Simulation summary

clean ruthenium (0001) versus OH-terminated amorphous SiO2 (4.1 OH/nm²), initial uptake of RuO4 after the inhibitor benzotriazole (100 Pa; a full layer wherever it stays), 10 Pa precursor partial pressure / transition-state theory on rev-vdW-DF2//r2SCAN+rVV10 (no better than guessing on published processes) (remark: this method missed its lab check on sticking probabilities; first steps on ideal surfaces, not a film's selectivity; one patch of a glass that a learned potential made; the limits are for a further step that takes 1 s or no time; the slab has a lower form; this approach missed its lab check on selectivity; uptake on Ru(0001) may be too high; uptake on SiO2 may be too low) / lower limit of log10 of the uptake rate on Ru(0001) over that on SiO2 (150 °C) 6.0 / lower limit of log10 of the uptake rate on Ru(0001) over that on SiO2 (250 °C) 5.6 / lower limit of log10 of the uptake rate on Ru(0001) over that on SiO2 (350 °C) 5.2 / upper limit of log10 of the uptake rate on Ru(0001) over that on SiO2 (150 °C) 9.0 / upper limit of log10 of the uptake rate on Ru(0001) over that on SiO2 (250 °C) 10.4 / upper limit of log10 of the uptake rate on Ru(0001) over that on SiO2 (350 °C) 11.3